Calculated properties

| formula | system | method | remark | distance from the projectile to its nearest atom (at 0.5 fs) [Å] | distance from the projectile to its nearest atom (at 2.9 fs) [Å] | distance from the projectile to its nearest atom (at 5.3 fs) [Å] | distance from the projectile to its nearest atom (at 7.8 fs) [Å] | distance from the projectile to its nearest atom (at 10.4 fs) [Å] | distance from the projectile to its nearest atom (at 13.2 fs) [Å] |
|---|---|---|---|---|---|---|---|---|---|
| bare W(100) | one impact of a neutral 15 eV He atom, incident along the normal, on a line that passes 1.45 Å from W at the top and 1.35 Å from W 1.5 Å below the top, slab at 0 K, depths below the host's highest atom, negative above it | r²SCAN molecular dynamics | one trajectory, not a mean | 3.49 | 2.91 | 2.37 | 1.89 | 1.57 | 1.56 |